Simulation summary

We ran HSE06 on C_Hf near the a-HfO2/a-SiO2 interface (7-coordinated site (all O) in amorphous SiO2, 0.1 Å away from interface 2) (remark: one site in one model) and found that its net spin magnetic moment in charge state +1 is 1 μB, its shortest bond distance from the C atom, to a neighbouring O, charge state +1 is 1.189 Å, its q_IAO(C), charge state +1 is 0.73 e and its peak single-atom spin from Hirshfeld population analysis, on O, in the +1 charge state is 0.66 μB.
When Ti on Si's site with added H near the interface of nitrided SiO2 on the polar faces of 4H-SiC (3.1 Å inside 4H-SiC at interface 1 with nitrided SiO2 (Si face, (0001))) is calculated with HSE06 (remark: one site in one model; its depth differs with its charge), the net spin magnetic moment in charge state +1 is 0.00 μB.
When arsenic vacancy near the HfO2/GaAs(110) interface (7.1 Å into the GaAs from interface 1, the upper (110) face of GaAs against HfO2, site bonded to 4 Ga) is calculated with HSE06 (remark: one site in one model), the net spin magnetic moment in charge state +1 is 0.00 μB and the R_min(Ga-Ga) across the vacancy (charge +1) is 2.89 Å.